{"compound": "tetragonal AgCuSn intermetallic", "space_group": "I4/mmm, tetragonal", "method": "MS-PBEl", "density of states within about 0.2 eV of the Fermi energy [states/eV per atom]": 0.316}
{"compound": "rhombohedral Al3In2N3P2", "space_group": "R3m, rhombohedral", "system": "uniaxially strained by -3% along [0001]", "method": "GGA-PBEsol", "density of states within about 0.2 eV of the Fermi energy [states/eV per atom]": 0.076, "E(ε) − E(0) [meV atom⁻¹]": 10.01, "σ (uniaxial, tension positive) [GPa]": -6.656}
{"compound": "monoclinic AsB4GaSb4", "space_group": "Cm, monoclinic", "system": "(001) biaxial strain, ε = -2.4%", "method": "GGA-PBEsol", "density of states within about 0.2 eV of the Fermi energy [states/eV per atom]": 0.102, "E(ε) − E(0) [meV atom⁻¹]": 12.59, "direction-averaged in-plane stress σip (positive for tension) [GPa]": -4.153}
{"compound": "tetragonal ScRuZn5 intermetallic", "space_group": "P4/mmm, tetragonal", "system": "in the unit cell of ScRuAl5", "method": "r²SCAN", "density of states within about 0.2 eV of the Fermi energy [states/eV per atom]": 0.633, "elastic stiffness coefficient c11 [GPa]": 113.3, "elastic stiffness coefficient c12 [GPa]": 40.75, "elastic stiffness coefficient c13 [GPa]": 86.52, "elastic stiffness coefficient c33 [GPa]": 90.84, "elastic stiffness coefficient c44 [GPa]": 55.27}
{"compound": "Pd2Ge3", "space_group": "P63/mmc", "method": "LDA", "density of states within about 0.2 eV of the Fermi energy [states/eV per atom]": 0.355}
{"compound": "V7Mn", "space_group": "I4/mmm", "method": "HSE", "density of states within about 0.2 eV of the Fermi energy [states/eV per atom]": 0.949}
{"compound": "tetragonal Sc2Pb intermetallic", "space_group": "P4/nmm, tetragonal", "system": "in the unit cell of Sc2Sb", "method": "HSE", "density of states within about 0.2 eV of the Fermi energy [states/eV per atom]": 0.255}
{"compound": "tetragonal CoAg intermetallic", "space_group": "P4/nmm, tetragonal", "system": "in the unit cell of CoPt", "method": "HISS", "density of states within about 0.2 eV of the Fermi energy [states/eV per atom]": 0.314, "spin polarisation near the Fermi level [%]": -40.90, "largest single-site spin moment (m_max) [μB]": 2.025}
{"compound": "tetragonal Nb5MnRh4 intermetallic", "space_group": "P4/mmm, tetragonal", "method": "HSE", "density of states within about 0.2 eV of the Fermi energy [states/eV per atom]": 0.543}
{"compound": "cubic Au7Pb intermetallic", "space_group": "Fm-3m, cubic", "method": "r²SCAN", "remark": "doubtful", "density of states within about 0.2 eV of the Fermi energy [states/eV per atom]": 0.340, "polycrystalline shear modulus in the Voigt-Reuss-Hill approximation [GPa]": 11.74, "E_VRH [GPa]": 34.14, "Poisson's ratio (Voigt–Reuss–Hill average)": 0.454, "aggregate compressional wave velocity VP [km/s]": 2.828, "vt (polycrystal) [km/s]": 0.818}
{"compound": "cubic NbWMo2 intermetallic", "space_group": "Fm-3m, cubic", "system": "in the unit cell of NbWCr2", "method": "HISS", "density of states within about 0.2 eV of the Fermi energy [states/eV per atom]": 0.344}
{"compound": "Hf2Ge", "space_group": "I4/mcm", "system": "+1.6% biaxial strain in the (110) plane", "method": "GGA-PBEsol", "remark": "doubtful", "density of states within about 0.2 eV of the Fermi energy [states/eV per atom]": 0.416}
{"compound": "TaGeW2Si2", "space_group": "Amm2", "system": "at 15 GPa", "method": "HSE", "density of states within about 0.2 eV of the Fermi energy [states/eV per atom]": 0.427}
{"compound": "monoclinic Co2Pt2Cu3 intermetallic", "space_group": "C2/m, monoclinic", "system": "+1.5% (001) biaxial strain, out-of-plane dimension fixed", "method": "r²SCAN", "density of states within about 0.2 eV of the Fermi energy [states/eV per atom]": 0.621, "spin polarisation near the Fermi level [%]": -49.60, "largest single-site spin moment (m_max) [μB]": 2.021}
{"compound": "monoclinic ScTa5 intermetallic", "space_group": "Cm, monoclinic", "system": "at 1 GPa", "method": "HSE", "density of states within about 0.2 eV of the Fermi energy [states/eV per atom]": 0.666}
{"compound": "hexagonal ZrAuGa intermetallic", "space_group": "P63/mmc, hexagonal", "method": "HISS+SOC", "density of states within about 0.2 eV of the Fermi energy [states/eV per atom]": 0.560}